Simulation summary

PW91 run on Pt₂Si (100) (space group #139), 11.8 Å film (remark: doubtful: it includes the strain energy of another functional's geometry) finished: surface energy σ = 1.46 J m⁻²
PBE0 run on Al₅GaN₆ (space group #157), carbon-for-nitrogen substitution (C_N) (site 3 of 3), 16.7% C finished: calculated largest Eg near the Fermi energy = 4.027 eV, calculated occupied-unoccupied gap = 0.000 eV, total spin moment per cell = 1 μB, largest atomic spin magnetic moment = 0.324 μB
DFT (PBE) run on Li3PS4 (space group I-42m), (100) surface, 8.4 Å film finished: average distance from each atom to its closest neighbor = 2.171 Å, distance between the top and bottom atomic planes of the slab = 8.197 Å, minimum atomic pair distance r_min = 2.024 Å
PET-MAD-S 1.6 (machine-learned potential) run on Ta₅As₄ (space group #87), neutral tantalum-site vacancy (V_Ta) (12-fold site), 27-atom cell, As-rich finished: E_form = 1.09 eV
DFT (PBE) run on β-brass (CuZn) finished: density of electronic states g(E) within roughly 0.2 eV on either side of the Fermi level = 0.243 states/eV per atom, mean Fermi speed = 13.53 10⁵ m/s
r2SCAN+rVV10 run on BiSbS₃ (space group #8) finished: volume = 25.7 Å³/atom
DFT (PBE) run on MoAlB MAB phase (space group Cmcm) finished: density of electronic states g(E) within roughly 0.4 eV on either side of the Fermi level = 0.224 states/eV per atom
MACE-MPA-0 (machine-learned potential) run on VSnH (11-20) (space group #187), 4.9 Å film finished: surface energy σ = 1.02 J m⁻²
DFT (r2SCAN) run on LiBiSeTe (100) (space group #31), 6.7 Å film (remark: doubtful: it includes the strain energy of another functional's geometry) finished: surface energy σ = 0.39 J m⁻²
DFT-LDA run on CdO (space group Fm-3m), In substituting for Cd, 6.25% In finished: density of electronic states g(E) within roughly 0.4 eV on either side of the Fermi level = 0.038 states/eV per atom
PBE0@PBE run on Ga8Se7S (space group P3m1), neutral Se vacancy (site 7 of 7), 48-atom cell finished: calculated largest Eg near the Fermi energy = 1.535 eV, calculated occupied-unoccupied gap = 1.535 eV
HSEsol run on In₂AlP₂As (11-20) (space group #156), 8.3 Å film finished: valence band maximum below the vacuum level = 5.78 eV
DFT (PBEsol) run on MgZn₂SeTe₂ (010) (space group #44), 4.3 Å film finished: average distance from each atom to its closest neighbor = 2.510 Å, distance between the top and bottom atomic planes of the slab = 3.632 Å, minimum atomic pair distance r_min = 2.444 Å
RPBE run on CuPt-ordered InSb₀.₅As₀.₅ (11-20), 4.5 Å film finished: CBM depth below vacuum = 3.36 eV
rigid-ion Morse (force field) run on monoclinic Li₂ZrO₃ (010) (space group #15), 13.6 Å film finished: surface energy σ = 3.02 J m⁻²
PET-OMat-S (machine-learned potential) run on LaAc (space group #123) finished: Hill shear modulus = 9.98 GPa, VRH-averaged elastic modulus E = 26.19 GPa, Poisson's ratio (Hill) = 0.312, aggregate compressional wave velocity VP = 2.220 km/s, speed of sound (shear waves, polycrystal) = 1.159 km/s, Debye temperature derived from elastic moduli = 112.0 K